## La3BeTiTe3S4 (P63, No. 173)
r²SCAN with independent particles and HSE06's gap, at long wavelengths results
independent-particle birefringence Δn in the long-wavelength limit: 0.139
static refractive index in the independent-particle approximation: 2.82

## Ca2FeOsO6 (R32, No. 155)
r²SCAN+U with independent particles and r²SCAN+U's gap, at long wavelengths results
independent-particle birefringence Δn in the long-wavelength limit: 0.069
static refractive index in the independent-particle approximation: 2.71

## ZnGe4Se5 (R3m, No. 160)
r²SCAN with independent particles and HSE06's gap, at long wavelengths results
independent-particle birefringence Δn in the long-wavelength limit: 0.181
static refractive index in the independent-particle approximation: 4.05

## Dy9S8F11 (C2/m)
r²SCAN+rVV10 with independent particles and HSE06's gap, at long wavelengths results
independent-particle birefringence Δn in the long-wavelength limit: 0.179
static refractive index in the independent-particle approximation: 2.27

## InAlS2 (R3m)
r²SCAN with independent particles and HSE06's gap, at long wavelengths results
independent-particle birefringence Δn in the long-wavelength limit: 0.004
static refractive index in the independent-particle approximation: 2.49

## Hg2TaNbO6 (P1, No. 1)
r²SCAN with independent particles and HSE06's gap, at long wavelengths results
independent-particle birefringence Δn in the long-wavelength limit: 0.350
static refractive index in the independent-particle approximation: 2.08

## spinel Lu2CdS4
r²SCAN+rVV10 with independent particles and HSE06's gap, at long wavelengths results
independent-particle birefringence Δn in the long-wavelength limit: 0.000
static refractive index in the independent-particle approximation: 2.37

## TlYSiO4 (Pnma, No. 62)
r²SCAN with independent particles and HSE06's gap, at long wavelengths results
independent-particle birefringence Δn in the long-wavelength limit: 0.040
static refractive index in the independent-particle approximation: 2.03

## SrLaNbVO6 (Pc, No. 7)
r²SCAN+U with independent particles and r²SCAN+U's gap, at long wavelengths results
independent-particle birefringence Δn in the long-wavelength limit: 0.063
static refractive index in the independent-particle approximation: 2.74

## CuGeSbTeSe2 (R3m, No. 160)
r²SCAN with independent particles and HSE06's gap, at long wavelengths results
independent-particle birefringence Δn in the long-wavelength limit: 1.119
static refractive index in the independent-particle approximation: 5.71

## Zn7Al2(Br2)2(OH)14Cl2F4 (P-1, No. 2)
r²SCAN+rVV10 with independent particles and HSE06's gap, at long wavelengths results
independent-particle birefringence Δn in the long-wavelength limit: 0.657
static refractive index in the independent-particle approximation: 1.85

## Fe4O5 (Cmcm)
r²SCAN+U with independent particles and r²SCAN+U's gap, at long wavelengths results
independent-particle birefringence Δn in the long-wavelength limit: 0.326
static refractive index in the independent-particle approximation: 2.62

## Ti3O5 (C2/m)
r²SCAN+U with independent particles and r²SCAN+U's gap, at long wavelengths results
independent-particle birefringence Δn in the long-wavelength limit: 0.679
static refractive index in the independent-particle approximation: 2.95
expt.: Ti3O5 (anosovite, Cmcm): refractive index = 2.32 (at 589 nm, greatest principal value)

## TlIn7S8 (R3m, No. 160)
r²SCAN+rVV10 with independent particles and HSE06's gap, at long wavelengths results
independent-particle birefringence Δn in the long-wavelength limit: 0.186
static refractive index in the independent-particle approximation: 2.62

## DyTaN2S (P3m1, No. 156)
r²SCAN with independent particles and G0W0's gap, at long wavelengths results
independent-particle birefringence Δn in the long-wavelength limit: 0.054
static refractive index in the independent-particle approximation: 2.84

## Ga2As2H2ICl (Pm, No. 6)
r²SCAN with independent particles and HSE06's gap, at long wavelengths results
independent-particle birefringence Δn in the long-wavelength limit: 0.221
static refractive index in the independent-particle approximation: 2.40

## rock-salt RbH (Fm-3m)
r²SCAN with independent particles and HSE06's gap, at long wavelengths results
independent-particle birefringence Δn in the long-wavelength limit: 0.000
static refractive index in the independent-particle approximation: 1.60

## Pb2ZnO3 (Cmc21)
r²SCAN with independent particles and HSE06's gap, at long wavelengths results
independent-particle birefringence Δn in the long-wavelength limit: 0.049
static refractive index in the independent-particle approximation: 2.12

## Ca2IrNbO6 (P21/c, No. 14)
r²SCAN with independent particles and HSE06's gap, at long wavelengths results
independent-particle birefringence Δn in the long-wavelength limit: 0.054
static refractive index in the independent-particle approximation: 2.41

## Mo2O5Cl2 (Cmc21, No. 36)
r²SCAN with independent particles and HSE06's gap, at long wavelengths results
independent-particle birefringence Δn in the long-wavelength limit: 0.322
static refractive index in the independent-particle approximation: 2.20

## Mg2Zn3O8H8Br6 (P-1)
r²SCAN+rVV10 with independent particles and HSE06's gap, at long wavelengths results
independent-particle birefringence Δn in the long-wavelength limit: 1.363
static refractive index in the independent-particle approximation: 2.22

## InAlTe2 (R3m)
r²SCAN+rVV10 with independent particles and HSE06's gap, at long wavelengths results
independent-particle birefringence Δn in the long-wavelength limit: 0.042
static refractive index in the independent-particle approximation: 2.87

## GaO (Pnnm, No. 58)
r²SCAN with independent particles and HSE06's gap, at long wavelengths results
independent-particle birefringence Δn in the long-wavelength limit: 0.171
static refractive index in the independent-particle approximation: 1.99

## YSiHBrF3 (P2/m, No. 10)
r²SCAN with independent particles and HSE06's gap, at long wavelengths results
independent-particle birefringence Δn in the long-wavelength limit: 0.182
static refractive index in the independent-particle approximation: 1.69